Relaxed structures from a DFT study of these cases:
- the reaction La(CH3COO)2* + CH3COOH(g) → La(CH3COO)3* + H* (on O) at a top La atom (originally bonded to 6 O) on bare hexagonal La2O3(0001)
- the reaction La(CH3COO)3* + 3 H* (on O) → La vacancy holding 3 H + La(CH3COO)3(g) at a top La atom (originally bonded to 6 O) on bare hexagonal La2O3(0001)
- the reaction La* + 3 CH3COOH(g) → La vacancy holding 3 H + La(CH3COO)3(g) at a top La atom (originally bonded to 6 O) on bare hexagonal La2O3(0001)
- the etch reaction 1/2 La2O3(s) + 3 CH3COOH(g) → La(CH3COO)3(g) + 1.5 H2O(g) of bulk La2O3 (P-3m1)
- a top La atom (originally bonded to 6 O) carrying 2 CH3COO (the surface has 2 H on its O atoms) on bare hexagonal La2O3(0001)
- a top La atom (originally bonded to 6 O) carrying 3 CH3COO (the surface has 3 H on its O atoms) on bare hexagonal La2O3(0001)

They can include metastable forms and reference structures, such as a clean host or a free molecule. Learned potentials proposed many of the starting structures, and made any amorphous part.

A slab (C6H12La36O60), relaxed in r2SCAN+rVV10 with the first 45 atoms held:
114
Lattice="11.7859 0 0 -5.893 10.2069 0 0 0 30" pbc="T T F"
O 1.963 1.134 6
O 5.891 1.134 6
O 9.82 1.134 6
O -0.001 4.536 6
O 3.927 4.536 6
O 7.856 4.536 6
O -1.966 7.938 6
O 1.963 7.938 6
O 5.891 7.938 6
La -0.001 2.267 6.603
La 3.928 2.267 6.603
La 7.856 2.267 6.603
La -1.965 5.67 6.603
La 1.963 5.67 6.603
La 5.892 5.67 6.603
La -3.93 9.072 6.603
La -0.001 9.072 6.603
La 3.928 9.072 6.603
O 3.926 0 8.106
O 7.855 0 8.106
O 11.784 0 8.106
O 1.962 3.402 8.106
O 5.891 3.402 8.106
O 9.819 3.402 8.106
O -0.002 6.805 8.106
O 3.926 6.805 8.106
O 7.855 6.805 8.106
La 1.96 1.131 9.585
La 5.888 1.131 9.585
La 9.817 1.131 9.585
La -0.005 4.533 9.585
La 3.924 4.533 9.585
La 7.853 4.533 9.585
La -1.969 7.936 9.585
La 1.96 7.936 9.585
La 5.888 7.936 9.585
O -0.004 2.265 10.241
O 3.924 2.265 10.241
O 7.853 2.265 10.241
O -1.968 5.668 10.241
O 1.96 5.668 10.241
O 5.889 5.668 10.241
O -3.933 9.07 10.241
O -0.004 9.07 10.241
O 3.924 9.07 10.241
O 1.992 1.139 11.966
O 5.853 1.132 12.039
O 9.814 1.115 12.038
O -0.039 4.514 11.972
O 3.933 4.469 11.989
O 7.885 4.618 12.086
O -1.924 7.928 12.092
O 5.834 7.939 12.146
O 1.96 7.975 12.193
La 0.036 2.245 12.679
La 3.912 2.246 12.729
La 7.824 2.314 12.661
La 1.961 5.598 12.729
La 5.824 5.628 12.701
La -1.907 5.681 12.663
La -3.923 9.103 12.711
La 3.924 9.113 12.732
La -0.023 9.122 12.762
O 3.682 0.024 14.165
O 0.219 0.265 14.245
O 5.966 3.487 14.202
O -1.867 3.278 14.344
O 1.768 3.334 14.259
O 0.177 6.336 14.293
O 3.773 6.291 14.323
O -3.94 6.877 14.259
O 7.837 0.726 14.354
O 0.132 8.974 15.175
O 3.892 8.983 15.213
La 7.883 4.625 15.518
La 9.767 1.065 15.622
La 2.053 1.051 15.72
La -0.101 4.477 15.687
La 5.951 7.881 15.708
La 1.992 7.755 15.81
La -1.966 7.942 15.766
La 5.967 1.008 15.854
La 4.085 4.51 15.894
O 4.02 2.231 16.163
O -2.011 5.665 16.251
O 6.076 5.66 16.336
O -3.967 9.011 16.403
O 0.025 2.194 16.796
O 7.851 2.485 16.777
O 1.837 5.456 16.758
O 2.039 9.83 17.376
O 4.072 7.348 17.532
O -1.14 9.747 17.635
H -0.19 1.977 17.711
H 8.042 2.424 17.718
H 2.202 5.453 17.656
O -0.209 7.728 17.793
O 9.803 0.545 18.138
C -0.647 8.788 18.317
C 2.913 10.008 18.296
O 3.976 5.31 18.444
C 4.427 6.478 18.405
H 6.407 6.374 19.101
C 5.483 6.876 19.403
H 5.65 7.952 19.415
H 2.202 8.374 19.491
C 2.704 9.331 19.622
C -0.708 8.912 19.817
H -1.746 8.745 20.115
H 3.651 9.206 20.14
H -0.449 9.924 20.127
H 2.06 9.966 20.237
H -0.08 8.175 20.308
H 5.224 6.513 20.397

A slab (C6H12La36O60), relaxed in r2SCAN+rVV10 with the first 45 atoms held:
114
Lattice="11.7859 0 0 -5.893 10.2069 0 0 0 30" pbc="T T F"
O 1.963 1.134 6
O 5.891 1.134 6
O 9.82 1.134 6
O -0.001 4.536 6
O 3.927 4.536 6
O 7.856 4.536 6
O -1.966 7.938 6
O 1.963 7.938 6
O 5.891 7.938 6
La -0.001 2.267 6.603
La 3.928 2.267 6.603
La 7.856 2.267 6.603
La -1.965 5.67 6.603
La 1.963 5.67 6.603
La 5.892 5.67 6.603
La -3.93 9.072 6.603
La -0.001 9.072 6.603
La 3.928 9.072 6.603
O 3.926 0 8.106
O 7.855 0 8.106
O 11.784 0 8.106
O 1.962 3.402 8.106
O 5.891 3.402 8.106
O 9.819 3.402 8.106
O -0.002 6.805 8.106
O 3.926 6.805 8.106
O 7.855 6.805 8.106
La 1.96 1.131 9.585
La 5.888 1.131 9.585
La 9.817 1.131 9.585
La -0.005 4.533 9.585
La 3.924 4.533 9.585
La 7.853 4.533 9.585
La -1.969 7.936 9.585
La 1.96 7.936 9.585
La 5.888 7.936 9.585
O -0.004 2.265 10.241
O 3.924 2.265 10.241
O 7.853 2.265 10.241
O -1.968 5.668 10.241
O 1.96 5.668 10.241
O 5.889 5.668 10.241
O -3.933 9.07 10.241
O -0.004 9.07 10.241
O 3.924 9.07 10.241
O 1.975 1.112 11.945
O 5.876 1.106 12.016
O 3.916 4.534 12.008
O 0.066 4.613 12.019
O -2.06 7.928 12.009
O 5.9 7.973 12.036
O 1.959 7.917 12.145
O 7.884 4.477 12.159
O 9.768 1.108 12.281
La 7.761 2.228 12.726
La 0.082 2.326 12.709
La 3.909 2.267 12.698
La -1.919 5.669 12.697
La 5.88 5.676 12.692
La -0.092 9.038 12.722
La 3.94 8.987 12.75
La -3.951 9.122 12.653
La 2.034 5.659 12.782
O 4.203 6.652 14.051
O 2.095 3.1 14.221
O 0.25 0.388 14.282
O 5.547 3.302 14.327
O -3.961 6.868 14.287
O -0.426 6.941 14.32
O 3.785 0.038 14.35
O -1.389 3.609 14.362
O 1.172 9.878 14.502
O 8.055 2.278 15.138
O 3.913 9.189 15.254
O 1.906 5.787 15.44
La 10.007 1.23 15.607
La -2.239 7.904 15.649
La 2.02 1.085 15.691
La 3.949 4.645 15.702
La 5.82 7.866 15.744
La 7.83 4.547 15.808
La -0.114 4.788 15.837
La 1.94 8.097 15.818
La 6.045 1.31 15.864
O 5.951 5.679 16.285
O -4.094 9.072 16.429
O -2.098 5.759 16.552
O 3.863 2.316 16.845
O 0.133 2.432 16.813
O -0.469 9.117 17.09
O 8.003 0.161 17.296
O 6.803 3.035 17.447
O 3.811 7.238 17.404
H -0.105 2.228 17.726
H 3.902 2.551 17.779
H 6.226 3.535 18.033
O 0.725 7.529 18.075
C -0.157 8.411 18.123
O 9.879 0.971 18.151
O 3.575 5.161 18.185
C 8.704 0.555 18.291
C 3.683 6.393 18.363
H -1.964 8.329 19.225
C -0.934 8.659 19.385
H 7.267 1.276 19.646
H -0.973 9.728 19.596
C 8.068 0.534 19.65
C 3.622 6.949 19.761
H 4.231 7.848 19.85
H 1.73 9.763 19.836
H 2.581 7.226 19.947
H -0.51 8.115 20.225
H 8.788 0.777 20.428
H 3.918 6.2 20.492

A slab (C6H12La36O60), relaxed in r2SCAN+rVV10 with the first 45 atoms held:
114
Lattice="11.7859 0 0 -5.893 10.2069 0 0 0 30" pbc="T T F"
O 1.963 1.134 6
O 5.891 1.134 6
O 9.82 1.134 6
O -0.001 4.536 6
O 3.927 4.536 6
O 7.856 4.536 6
O -1.966 7.938 6
O 1.963 7.938 6
O 5.891 7.938 6
La -0.001 2.267 6.603
La 3.928 2.267 6.603
La 7.856 2.267 6.603
La -1.965 5.67 6.603
La 1.963 5.67 6.603
La 5.892 5.67 6.603
La -3.93 9.072 6.603
La -0.001 9.072 6.603
La 3.928 9.072 6.603
O 3.926 0 8.106
O 7.855 0 8.106
O 11.784 0 8.106
O 1.962 3.402 8.106
O 5.891 3.402 8.106
O 9.819 3.402 8.106
O -0.002 6.805 8.106
O 3.926 6.805 8.106
O 7.855 6.805 8.106
La 1.96 1.131 9.585
La 5.888 1.131 9.585
La 9.817 1.131 9.585
La -0.005 4.533 9.585
La 3.924 4.533 9.585
La 7.853 4.533 9.585
La -1.969 7.936 9.585
La 1.96 7.936 9.585
La 5.888 7.936 9.585
O -0.004 2.265 10.241
O 3.924 2.265 10.241
O 7.853 2.265 10.241
O -1.968 5.668 10.241
O 1.96 5.668 10.241
O 5.889 5.668 10.241
O -3.933 9.07 10.241
O -0.004 9.07 10.241
O 3.924 9.07 10.241
O 1.984 1.124 11.947
O 5.851 1.155 11.982
O 3.901 4.515 12.035
O -2.006 7.939 11.986
O 5.883 7.957 12.023
O 9.774 1.095 12.11
O 7.943 4.491 12.108
O 0.017 4.594 12.109
O 1.998 7.912 12.213
La 0.037 2.246 12.718
La 7.792 2.208 12.67
La 3.886 2.259 12.693
La 5.923 5.645 12.668
La -1.932 5.734 12.662
La -3.951 9.108 12.671
La -0.051 9.094 12.738
La 2.002 5.626 12.784
La 3.975 9.064 12.75
O 1.904 3.126 14.146
O 0.222 0.175 14.15
O -2.046 10.175 14.221
O 7.407 0.163 14.299
O 5.906 3.406 14.266
O 4.52 6.447 14.313
O 7.788 6.835 14.261
O -0.297 7.096 14.286
O -1.848 3.33 14.354
O 3.828 9.072 15.23
O 1.961 5.737 15.334
La 7.957 4.489 15.497
La 2.025 1.081 15.67
La 9.702 1.141 15.718
La -0.064 4.645 15.72
La -2.155 7.894 15.711
La 5.816 7.914 15.712
La 5.916 1.285 15.81
La 3.937 4.576 15.777
La 1.832 8.013 15.845
O 3.909 2.31 16.313
O -2.042 5.656 16.29
O 7.876 2.4 16.362
O -4.053 9.058 16.385
O 0 2.262 16.599
O 6.149 5.58 16.748
O -0.35 9.208 16.707
O 3.823 7.224 17.33
H -0.054 2.337 17.56
H -0.072 9.055 17.618
O 2.137 9.931 17.578
H 6.051 5.449 17.697
O 0.659 6.804 17.787
O 10.038 0.494 18.138
O 0.432 4.619 18.148
O 3.703 5.221 18.288
C 8.871 0.138 18.44
C 3.794 6.463 18.363
C 0.562 5.801 18.56
C 3.894 7.14 19.704
H 4.713 7.862 19.694
C 8.411 0.282 19.867
H 2.978 7.708 19.87
H 8.028 1.299 19.983
C 0.585 6.016 20.051
H 1.708 9.796 20.094
H 0.616 7.072 20.308
H -0.296 5.548 20.493
H 1.459 5.506 20.461
H 4.024 6.419 20.507
H 9.241 0.156 20.559

A slab (C6H12La36O60), relaxed in r2SCAN+rVV10 with the first 45 atoms held:
114
Lattice="11.7859 0 0 -5.893 10.2069 0 0 0 30" pbc="T T F"
O 1.963 1.134 6
O 5.891 1.134 6
O 9.82 1.134 6
O -0.001 4.536 6
O 3.927 4.536 6
O 7.856 4.536 6
O -1.966 7.938 6
O 1.963 7.938 6
O 5.891 7.938 6
La -0.001 2.267 6.603
La 3.928 2.267 6.603
La 7.856 2.267 6.603
La -1.965 5.67 6.603
La 1.963 5.67 6.603
La 5.892 5.67 6.603
La -3.93 9.072 6.603
La -0.001 9.072 6.603
La 3.928 9.072 6.603
O 3.926 0 8.106
O 7.855 0 8.106
O 11.784 0 8.106
O 1.962 3.402 8.106
O 5.891 3.402 8.106
O 9.819 3.402 8.106
O -0.002 6.805 8.106
O 3.926 6.805 8.106
O 7.855 6.805 8.106
La 1.96 1.131 9.585
La 5.888 1.131 9.585
La 9.817 1.131 9.585
La -0.005 4.533 9.585
La 3.924 4.533 9.585
La 7.853 4.533 9.585
La -1.969 7.936 9.585
La 1.96 7.936 9.585
La 5.888 7.936 9.585
O -0.004 2.265 10.241
O 3.924 2.265 10.241
O 7.853 2.265 10.241
O -1.968 5.668 10.241
O 1.96 5.668 10.241
O 5.889 5.668 10.241
O -3.933 9.07 10.241
O -0.004 9.07 10.241
O 3.924 9.07 10.241
O 1.984 1.124 11.947
O 5.852 1.155 11.982
O 3.901 4.515 12.035
O -2.006 7.94 11.986
O 5.883 7.957 12.023
O 9.774 1.095 12.11
O 7.943 4.491 12.108
O 0.017 4.593 12.11
O 1.998 7.912 12.211
La 0.037 2.245 12.718
La 7.793 2.208 12.67
La 3.886 2.259 12.693
La 5.924 5.645 12.668
La -1.932 5.735 12.662
La -3.951 9.107 12.671
La -0.05 9.094 12.738
La 2.002 5.627 12.784
La 3.975 9.064 12.75
O 1.902 3.124 14.146
O 0.223 0.172 14.15
O -2.045 10.175 14.223
O 7.407 0.162 14.299
O 5.906 3.407 14.266
O 4.52 6.447 14.314
O 7.788 6.835 14.261
O -0.297 7.097 14.285
O -1.85 3.329 14.353
O 3.829 9.072 15.23
O 1.961 5.737 15.333
La 7.957 4.489 15.496
La 2.026 1.082 15.671
La 9.701 1.141 15.719
La -0.064 4.644 15.716
La -2.153 7.894 15.712
La 5.819 7.915 15.711
La 5.915 1.284 15.809
La 3.938 4.578 15.779
La 1.833 8.012 15.847
O 3.91 2.312 16.313
O -2.041 5.655 16.288
O 7.875 2.399 16.362
O -4.051 9.058 16.386
O -0.001 2.261 16.596
O 6.151 5.582 16.749
O -0.348 9.206 16.71
O 3.827 7.225 17.33
H -0.052 2.339 17.558
H -0.07 9.056 17.621
O 2.139 9.931 17.581
H 6.061 5.45 17.698
O 0.67 6.801 17.79
O 10.042 0.491 18.138
O 0.442 4.614 18.141
O 3.704 5.224 18.291
C 8.876 0.133 18.442
C 3.807 6.465 18.364
C 0.585 5.793 18.558
C 3.935 7.14 19.704
H 4.757 7.858 19.68
C 8.422 0.271 19.871
H 3.025 7.713 19.888
H 8.03 1.285 19.992
C 0.642 5.996 20.05
H 1.727 9.779 20.102
H 0.685 7.051 20.313
H 1.521 5.479 20.436
H -0.232 5.531 20.507
H 4.075 6.417 20.503
H 9.258 0.153 20.558

A slab (C6H12La36O60), relaxed in r2SCAN+rVV10 with the first 45 atoms held:
114
Lattice="11.7859 0 0 -5.893 10.2069 0 0 0 30" pbc="T T F"
O 1.963 1.134 6
O 5.891 1.134 6
O 9.82 1.134 6
O -0.001 4.536 6
O 3.927 4.536 6
O 7.856 4.536 6
O -1.966 7.938 6
O 1.963 7.938 6
O 5.891 7.938 6
La -0.001 2.267 6.603
La 3.928 2.267 6.603
La 7.856 2.267 6.603
La -1.965 5.67 6.603
La 1.963 5.67 6.603
La 5.892 5.67 6.603
La -3.93 9.072 6.603
La -0.001 9.072 6.603
La 3.928 9.072 6.603
O 3.926 0 8.106
O 7.855 0 8.106
O 11.784 0 8.106
O 1.962 3.402 8.106
O 5.891 3.402 8.106
O 9.819 3.402 8.106
O -0.002 6.805 8.106
O 3.926 6.805 8.106
O 7.855 6.805 8.106
La 1.96 1.131 9.585
La 5.888 1.131 9.585
La 9.817 1.131 9.585
La -0.005 4.533 9.585
La 3.924 4.533 9.585
La 7.853 4.533 9.585
La -1.969 7.936 9.585
La 1.96 7.936 9.585
La 5.888 7.936 9.585
O -0.004 2.265 10.241
O 3.924 2.265 10.241
O 7.853 2.265 10.241
O -1.968 5.668 10.241
O 1.96 5.668 10.241
O 5.889 5.668 10.241
O -3.933 9.07 10.241
O -0.004 9.07 10.241
O 3.924 9.07 10.241
O 2.006 1.137 11.938
O 3.868 4.533 12.01
O 0.052 4.558 12.015
O -1.996 7.925 12.007
O 5.891 7.975 12.019
O 5.902 1.085 12.15
O 7.872 4.521 12.088
O 1.932 7.935 12.228
O 9.755 1.11 12.303
La 0.092 2.287 12.691
La 3.917 2.295 12.71
La -1.932 5.649 12.664
La 5.853 5.661 12.683
La 3.965 8.987 12.719
La -3.929 9.112 12.673
La 7.771 2.327 12.751
La 1.977 5.633 12.824
La -0.103 9.012 12.796
O 2.026 3.078 14.142
O 5.729 3.689 14.174
O -0.496 6.682 14.246
O 4.248 6.684 14.183
O 0.308 0.248 14.327
O -3.995 7.031 14.347
O -2.308 10.057 14.317
O -1.512 3.498 14.363
O 7.894 1.995 15.138
O 0.48 9.294 15.116
O 3.741 9.279 15.125
O 1.902 5.679 15.371
La 10.02 1.266 15.553
La 5.845 7.89 15.613
La 2.108 1.191 15.684
La 4.012 4.557 15.745
La -1.971 7.907 15.652
La 7.727 4.512 15.789
La -0.176 4.769 15.814
La 2.103 7.912 15.994
La 6.009 1.132 16.227
O 3.995 2.288 16.373
O 5.934 5.76 16.424
O -2.19 5.699 16.451
O 0.153 2.435 16.817
O -4.031 9.077 16.789
O 6.894 3.044 17.52
O 0.037 7.413 17.502
H -0.111 2.225 17.721
O 4.287 7.938 17.671
H -3.894 9.039 17.742
O 1.962 10.055 17.652
O -1.105 9.305 17.76
O 3.28 5.98 17.896
O 9.739 0.983 18.029
H 6.368 3.454 18.212
C -0.432 8.343 18.234
C 4.118 6.832 18.285
C 8.778 0.281 18.422
H 5.901 6.117 19.099
C 4.974 6.551 19.488
C -0.248 8.245 19.721
C 2.8 10.135 19.883
H 5.223 7.469 20.017
H 0.648 7.678 19.965
H 2.697 9.055 19.99
H -1.108 7.704 20.125
H 4.5 5.829 20.15
H -0.227 9.235 20.171
H 7.797 0.386 20.307
H 9.571 0.276 20.422

A slab (C6H12La36O60), relaxed in r2SCAN+rVV10 with the first 45 atoms held:
114
Lattice="11.7859 0 0 -5.893 10.2069 0 0 0 30" pbc="T T F"
O 1.963 1.134 6
O 5.891 1.134 6
O 9.82 1.134 6
O -0.001 4.536 6
O 3.927 4.536 6
O 7.856 4.536 6
O -1.966 7.938 6
O 1.963 7.938 6
O 5.891 7.938 6
La -0.001 2.267 6.603
La 3.928 2.267 6.603
La 7.856 2.267 6.603
La -1.965 5.67 6.603
La 1.963 5.67 6.603
La 5.892 5.67 6.603
La -3.93 9.072 6.603
La -0.001 9.072 6.603
La 3.928 9.072 6.603
O 3.926 0 8.106
O 7.855 0 8.106
O 11.784 0 8.106
O 1.962 3.402 8.106
O 5.891 3.402 8.106
O 9.819 3.402 8.106
O -0.002 6.805 8.106
O 3.926 6.805 8.106
O 7.855 6.805 8.106
La 1.96 1.131 9.585
La 5.888 1.131 9.585
La 9.817 1.131 9.585
La -0.005 4.533 9.585
La 3.924 4.533 9.585
La 7.853 4.533 9.585
La -1.969 7.936 9.585
La 1.96 7.936 9.585
La 5.888 7.936 9.585
O -0.004 2.265 10.241
O 3.924 2.265 10.241
O 7.853 2.265 10.241
O -1.968 5.668 10.241
O 1.96 5.668 10.241
O 5.889 5.668 10.241
O -3.933 9.07 10.241
O -0.004 9.07 10.241
O 3.924 9.07 10.241
O 2.006 1.137 11.938
O 3.869 4.532 12.01
O 0.052 4.559 12.015
O -1.996 7.925 12.007
O 5.89 7.975 12.02
O 7.871 4.52 12.087
O 5.902 1.085 12.151
O 1.932 7.934 12.229
O 9.755 1.11 12.3
La 0.092 2.287 12.691
La 3.917 2.295 12.71
La -1.933 5.648 12.664
La 5.853 5.661 12.684
La 3.965 8.988 12.719
La -3.929 9.112 12.674
La 7.772 2.326 12.751
La 1.977 5.633 12.825
La -0.103 9.011 12.796
O 2.026 3.08 14.142
O 5.73 3.69 14.176
O -0.498 6.681 14.246
O 4.248 6.682 14.185
O 0.308 0.25 14.326
O -3.995 7.032 14.346
O -2.307 10.057 14.317
O -1.512 3.497 14.363
O 7.895 1.993 15.137
O 0.479 9.29 15.118
O 3.743 9.279 15.124
O 1.901 5.681 15.372
La 10.019 1.265 15.555
La 5.848 7.889 15.611
La 2.108 1.192 15.683
La 4.011 4.559 15.744
La -1.97 7.908 15.651
La 7.726 4.509 15.791
La -0.177 4.77 15.814
La 2.106 7.912 15.997
La 6.009 1.13 16.225
O 3.995 2.288 16.371
O 5.934 5.76 16.425
O -2.192 5.699 16.451
O 0.154 2.437 16.817
O -4.03 9.078 16.787
O 6.898 3.037 17.523
O 0.035 7.409 17.503
O 1.963 10.058 17.649
H -0.108 2.227 17.722
O 4.295 7.941 17.676
H -3.895 9.042 17.739
O -1.103 9.304 17.76
O 3.279 5.987 17.892
O 9.74 0.985 18.033
H 6.374 3.448 18.217
C -0.433 8.339 18.235
C 4.123 6.833 18.285
C 8.768 0.298 18.425
H 5.936 6.186 19.097
C 4.977 6.544 19.486
C -0.252 8.24 19.722
C 2.765 10.183 19.891
H 0.662 7.703 19.965
H 2.71 9.101 20.018
H 4.538 5.768 20.108
H 5.162 7.45 20.063
H -1.093 7.664 20.119
H -0.267 9.226 20.179
H 7.729 0.398 20.281
H 9.504 0.374 20.445

A slab (C6H12La36O60), relaxed in r2SCAN+rVV10 with the first 45 atoms held:
114
Lattice="11.7859 0 0 -5.893 10.2069 0 0 0 30" pbc="T T F"
O 1.963 1.134 6
O 5.891 1.134 6
O 9.82 1.134 6
O -0.001 4.536 6
O 3.927 4.536 6
O 7.856 4.536 6
O -1.966 7.938 6
O 1.963 7.938 6
O 5.891 7.938 6
La -0.001 2.267 6.603
La 3.928 2.267 6.603
La 7.856 2.267 6.603
La -1.965 5.67 6.603
La 1.963 5.67 6.603
La 5.892 5.67 6.603
La -3.93 9.072 6.603
La -0.001 9.072 6.603
La 3.928 9.072 6.603
O 3.926 0 8.106
O 7.855 0 8.106
O 11.784 0 8.106
O 1.962 3.402 8.106
O 5.891 3.402 8.106
O 9.819 3.402 8.106
O -0.002 6.805 8.106
O 3.926 6.805 8.106
O 7.855 6.805 8.106
La 1.96 1.131 9.585
La 5.888 1.131 9.585
La 9.817 1.131 9.585
La -0.005 4.533 9.585
La 3.924 4.533 9.585
La 7.853 4.533 9.585
La -1.969 7.936 9.585
La 1.96 7.936 9.585
La 5.888 7.936 9.585
O -0.004 2.265 10.241
O 3.924 2.265 10.241
O 7.853 2.265 10.241
O -1.968 5.668 10.241
O 1.96 5.668 10.241
O 5.889 5.668 10.241
O -3.933 9.07 10.241
O -0.004 9.07 10.241
O 3.924 9.07 10.241
O 2.005 1.137 11.938
O 3.868 4.533 12.011
O 0.052 4.557 12.015
O -1.995 7.925 12.007
O 5.891 7.975 12.018
O 7.872 4.52 12.089
O 5.903 1.085 12.15
O 1.932 7.936 12.232
O 9.756 1.111 12.296
La 0.091 2.287 12.694
La 3.916 2.294 12.71
La -1.931 5.649 12.665
La 5.853 5.662 12.684
La 3.967 8.989 12.72
La -3.93 9.112 12.674
La 7.773 2.325 12.751
La 1.975 5.633 12.825
La -0.103 9.012 12.796
O 2.028 3.076 14.143
O 5.729 3.692 14.176
O -0.493 6.68 14.244
O 4.251 6.687 14.187
O 0.306 0.25 14.329
O -3.996 7.033 14.345
O -2.31 10.058 14.315
O -1.51 3.496 14.37
O 7.892 1.99 15.137
O 0.47 9.289 15.122
O 3.74 9.283 15.121
O 1.905 5.676 15.368
La 10.017 1.266 15.565
La 5.849 7.89 15.615
La 2.107 1.193 15.685
La 4.016 4.557 15.748
La -1.966 7.911 15.65
La 7.73 4.512 15.784
La -0.174 4.774 15.822
La 2.107 7.91 15.988
La 6.012 1.128 16.232
O 3.999 2.283 16.376
O -2.192 5.703 16.449
O 5.937 5.761 16.426
O 0.153 2.439 16.823
O -4.023 9.078 16.79
O 6.906 3.044 17.519
O 0.049 7.375 17.484
O 1.97 10.061 17.632
H -0.105 2.229 17.729
O 4.286 7.937 17.67
H -3.887 9.037 17.742
O -1.094 9.26 17.785
O 3.285 5.976 17.896
O 9.745 0.975 18.049
H 6.394 3.466 18.215
C -0.432 8.282 18.238
C 4.121 6.831 18.284
C 8.761 0.298 18.426
H 5.926 6.17 19.1
C 4.978 6.556 19.487
C -0.274 8.122 19.722
C 2.722 10.185 19.889
H 5.184 7.471 20.04
H 0.672 7.639 19.958
H 2.736 9.101 20.016
H 4.528 5.802 20.13
H -1.075 7.461 20.066
H 7.648 0.336 20.244
H -0.37 9.076 20.234
H 9.416 0.426 20.471
